{"formula": "α-quartz SiO2(0001) with 9.7 geminal silanols per nm², after adding 2.8 HCl per nm²", "case": "one impact of a neutral 50 eV Ar atom, incident along the normal, on a line that passes 1.88 Å from Cl 2.1 Å above the top and 0.48 Å from H 0.6 Å above the top, slab at 0 K", "xc": "r2SCAN molecular dynamics", "remark": "not checked against measurements; the total energy wasn't well conserved; the slab is thin for this impact; one trajectory, not a mean", "Ar kinetic energy after reflection [eV]": 1.39, "reflected Ar energy as a percentage of its incident energy [%]": 2.8, "kinetic energy of the HCl (loose before the impact) ejected from the front (the lower of its 2 distinct values) [eV]": 0.06, "kinetic energy of the HCl (loose before the impact) ejected from the front (the higher of its 2 distinct values) [eV]": 1.96, "rotational and vibrational kinetic energy of the HCl (loose before the impact) ejected from the front (as it comes clear, the lower of its 2 distinct values) [eV]": 0.03, "rotational and vibrational kinetic energy of the HCl (loose before the impact) ejected from the front (as it comes clear, the higher of its 2 distinct values) [eV]": 0.14}
{"formula": "β-Si3N4(0001) carrying 6.0 Si–H/nm² and 6.0 NH/nm²", "case": "one impact of a neutral 50 eV Ar atom, incident along the normal, on a line that passes 0.10 Å from H 0.6 Å above the top and 0.53 Å from N 0.2 Å below the top, slab at 0 K", "xc": "r2SCAN molecular dynamics", "remark": "not checked against measurements; one trajectory, not a mean", "Ar kinetic energy after reflection [eV]": 3.29, "reflected Ar energy as a percentage of its incident energy [%]": 6.6, "kinetic energy of the H ejected from the front [eV]": 3.19, "exit angle of the H ejected from the front (from the normal) [degrees]": 13, "off-normal exit angle of the reflected Ar projectile [°]": 29, "deflection angle of the reflected Ar from its incoming direction [°]": 151}
{"formula": "Si(100)-(2×1), with one H on each dimer atom", "case": "one impact of a neutral 50 eV Ar atom, incident at 75° from the normal, on a line that passes 1.98 Å from H 1.4 Å above the top and 1.01 Å from H 1.4 Å above the top, slab at 0 K", "xc": "r2SCAN molecular dynamics", "remark": "not checked against measurements; one trajectory, not a mean", "Ar kinetic energy after reflection [eV]": 30.27, "reflected Ar energy as a percentage of its incident energy [%]": 60.5, "off-normal exit angle of the reflected Ar projectile [°]": 74, "deflection angle of the reflected Ar from its incoming direction [°]": 31}